Crystal & Symmetry & Case & Method & Remark & Result \\
\hline
AlBN2 & P3m1, no. 156 & silicon replacing boron, -1% (0001) epitaxial strain, dopant fraction 1/9 & PBEsol & - & substitution energy 1.4 eV \\
fcc indium & - & - & PBEsol & - & average DOS within approximately ±0.4 eV of the Fermi level 0.484 states/eV per atom \\
AlGa2AsSb2 & Imm2, no. 44 & - & r²SCAN & - & volume 27 Å³ per atom \\
Bi2Li(010) & Cmcm, no. 63 & d_slab = 7.6 Å & rVV10 & - & average DOS within approximately ±0.2 eV of the Fermi level 0.490 states/eV per atom \\
Sc2TaNbO8 & C2 & - & SevenNet-0 (machine-learned potential) & - & volume 11 Å³ per atom \\
Ga2Al2ZnCdO8 & Imm2, no. 44 & - & LDA & - & formation enthalpy -2.5 eV/atom \\
AlGa2In3P6 & P1, no. 1 & tin replacing indium (site 1 of 2), sublattice concentration 1/9 & PBE & - & calculated maximum gap around the Fermi energy 1.111 eV; calculated electronic gap between occupied and empty levels 0.000 eV \\
W2Mo & P-3m1 & - & PET-OMAD-S (machine-learned potential) & - & volume 16 Å³ per atom \\
NbTaN2 & Cm, no. 8 & neutral vacant niobium site (site 1 of 2), 24-atom host supercell & r²SCAN & - & mean outward relaxation of the nearest neighbours around the defect 0.127 Å; maximum atomic displacement in the host lattice 0.155 Å \\
wurtzite indium(III) antimonide(11-20) & - & d_slab = 9.2 Å & rev-vdW-DF2 & doubtful: it includes the strain energy of another functional's geometry & surface energy σ 0.4 J m-2 \\
NaBiF4 & R-3m & (11-20) surface, 4.1 Å film & PBEsol+D3(BJ) & - & surface energy σ 0.6 J m-2 \\
HZO(100) & I-4m2, no. 119 & d_slab = 8.0 Å & SevenNet-l3i5 (machine-learned potential) & - & surface energy σ 0.9 J m-2 \\